According to r2SCAN+rVV10, As2Te2S in R-3m has a bulk modulus B0 of 37 GPa. According to r2SCAN meta-GGA, RhH3 in R-3c has a G of 45 GPa and a modulus of elasticity of 114 GPa.